Computed values

[r²SCAN+rVV10] freestanding (111)-oriented Hf0.5Zr0.5O2 thin film 5 cation layers thick, cut from the ferroelectric orthorhombic Pca2_1 phase, polar axis c, Hf and Zr in alternate planes, with 1 × (O replaced by N on the positive face and H⁺ added on the negative face) per 45 Å² cell (remark: not checked against measurements; sensitive to the arrangement of H): vacuum level offset ΔE_vac (positive polar face minus negative polar face) = 0.71 eV, ionization potential change ΔI compared with the bare slab (bulk valence band top to vacuum level, both faces averaged) = -0.54 eV
[r²SCAN on r²SCAN+rVV10 geometries] freestanding (001)-oriented HfO2 thin film 6 cation layers thick, cut from the ferroelectric orthorhombic Pca2_1 phase, polar axis ∥ c, H2O coverage of 1 per 26 Å² cell on each face, face signs from as-cut P (remark: not checked against measurements; the film left that phase as it relaxed, and what it became depends on the search; sensitive to the arrangement of H): vacuum level offset ΔE_vac (positive polar face minus negative polar face) = 0.00 eV